Calculated properties

Compound  Symmetry  Functional  Magnetic moment [μ_B/atom]
LaCuGeSe4  I-4  r2SCAN+rVV10  0.0
NiBi2  Cmcm  r2SCAN+rVV10  0.0
KCu2VS4  P-42m  DFT (PBE)  0.0
Tl5In3Se8  P-42m  r2SCAN+rVV10  0.0
Ba4ZnTiOs2O12  R-3m  DFT (r2SCAN)  0.0
Cs5Rb2Ni2F11  I4mm  DFT (r2SCAN)  0.0
LiSbSi2O6  Cc  DFT (r2SCAN)  0.0
Li2RhIn  F-43m  DFT (r2SCAN)  0.0